Computed values

| crystal | symmetry | case | functional | result |
|---|---|---|---|---|
| W3Si2 | P4/mbm, #127 | under biaxial strain of +2% in the (001) plane | r²SCAN+SOC | theoretical E_gap 0.0 eV |
| ScIrCoGe | F-43m, #216 | - | r²SCAN | magnetic moment per atom 0.3 μB/atom |
| Ni3Ga | I4/mmm | +0.75% uniaxial strain along [110] | PET-MAD-S 1.6 (machine-learned potential) | atomic volume 11 Å3/atom |
| ordered In0.6Al0.4As0.4Sb0.6 | Cm, #8 | - | HSE | theoretical minimum vertical band gap 0.743 eV |
| Sc3Ru2Ga | P4/mmm, #123 | under biaxial strain of +1% in the (001) plane | r²SCAN | atomic volume 17 Å3/atom |
| Ti2SnN | P6_3/mmc, #194 | biaxially strained by +2% in the (0001) plane, cell otherwise fixed | AM05 | N(E) within ~0.2 eV of EF 0.708 states/eV per atom |
| Cs2CaClI3 | Immm, #71 | - | r²SCAN | a-axis lattice constant 5.403 Å; b 6.145 Å; lattice parameter c 19.68 Å; crystallographic density Dx 3.670 g/cm³; average nearest-neighbor distance 3.220 Å |
| Ti3IrNi3Si5 | R3m, #160 | under biaxial strain of -1% in the (0001) plane | r²SCAN | atomic volume 15 Å3/atom |